With r²SCAN, we obtain for RhAsS [Pmn2₁] a bulk modulus of 150 GPa.